MoTaTi (No. 12) by DFT (r2SCAN) → density ρ 10.76 g/cm^3, energy relative to the most stable decomposition products 6 meV/atom, cohesion energy 6.19 eV atom⁻¹, Fermi-level density of states 0.90 per eV per atom
B4 zinc oxide by DFT (PBEsol) → density ρ 5.74 g/cm^3, energy relative to the most stable decomposition products -871 meV/atom; vs experimental value: density = 5.6 g/cm³ (zincite)
BaTmCo4O7 (P1) by r²SCAN+U+rVV10 → density ρ 6.30 g/cm^3, energy relative to the most stable decomposition products 22 meV/atom
ZrAmSr2O6 (No. 123) by DFT (r2SCAN) → density ρ 6.54 g/cm^3, energy relative to the most stable decomposition products 132 meV/atom, cohesion energy 6.07 eV atom⁻¹
PdHF6 (No. 12) by DFT (r2SCAN) → density ρ 3.67 g/cm^3, energy relative to the most stable decomposition products 18 meV/atom, cohesion energy 2.71 eV atom⁻¹
Pb2SeS (R-3m) by DFT (r2SCAN) → density ρ 7.78 g/cm^3, energy relative to the most stable decomposition products 5 meV/atom, cohesion energy 3.45 eV atom⁻¹
CuAu-I-type IrMn by DFT (r2SCAN) → density ρ 15.14 g/cm^3, energy relative to the most stable decomposition products -132 meV/atom, cohesion energy 5.65 eV atom⁻¹, Fermi-level density of states 0.47 per eV per atom
GaZnAgS3 (No. 4) by r²SCAN+rVV10 → density ρ 4.56 g/cm^3, energy relative to the most stable decomposition products 10 meV/atom, cohesion energy 3.58 eV atom⁻¹
W2Bi3SbO12 (No. 1) by r²SCAN+rVV10 → density ρ 8.98 g/cm^3, energy relative to the most stable decomposition products 7 meV/atom, cohesion energy 5.27 eV atom⁻¹
nickel ferrite (No. 91) by r²SCAN+U → density ρ 5.34 g/cm^3, energy relative to the most stable decomposition products -32 meV/atom; vs experimental value: NiFe2O4 (Fd-3m): density = 5.38 g/cm³ (theoretical (fully dense) density)
AuNaTe (No. 194) by r²SCAN+rVV10 → density ρ 7.49 g/cm^3, energy relative to the most stable decomposition products 15 meV/atom, cohesion energy 3.04 eV atom⁻¹, Fermi-level density of states 0.03 per eV per atom
cubic thorium dioxide by r²SCAN+rVV10 → density ρ 10.05 g/cm^3, energy relative to the most stable decomposition products -372 meV/atom, cohesion energy 8.27 eV atom⁻¹; vs experimental value: density = 10 g/cm³ (face-centered cubic, 298 K, x-ray), cohesive energy = 7.95 eV per atom (cubic, atomization enthalpy at 298 K, thermochemical cycle)